Simulation summary

Calculations on the gas-phase protolysis Rh(EtCp)(cod) + HCOOH → Rh(HCOO)(cod) + EtCpH (EtCpH: 1-ethylcyclopentadiene, cod: 1,5-cyclooctadiene) with ωB97X-D3(BJ) yield a Rh–O internuclear separation for the new bond in the first-listed product of 2.14 Å, a Mayer bond order of the first product's new rhodium–oxygen bond of 0.78, a Hirshfeld atomic charge of rhodium in product 1 of 0.37 e, a length of the new hydrogen–carbon bond in the second reaction product of 1.11 Å and a Mayer bond order of the second product's new hydrogen–carbon bond of 0.92.